Simulation summary

With DFT-r2SCAN, we obtain for GaNa3B4O9 in P2_1/m a me* of 0.60 m_0.
With r2SCAN+rVV10, we obtain for K2HgBrCl3 in R-3m a me* of 0.50 m_0.
With DFT-r2SCAN, we obtain for Pt2MgAgO6 in Cmmm a me* of 3.20 m_0.
Calculations on C24H32Cl2N8O2Pt in P-1 with r2SCAN+rVV10 yield a me* of 3.80 m_0.
With DFT-r2SCAN, we obtain for K3HoP2O8 in P2_1/m a me* of 0.59 m_0.
Calculations on Ra2ZnTeO6 in Fm-3m with DFT-r2SCAN yield a me* of 0.21 m_0.
With DFT-r2SCAN, we obtain for scheelite-type RbTcO4 in I41/a a me* of 3.60 m_0.
With r2SCAN+U, we obtain for PuIn2FeO8 in Cmmm a me* of 3.20 m_0.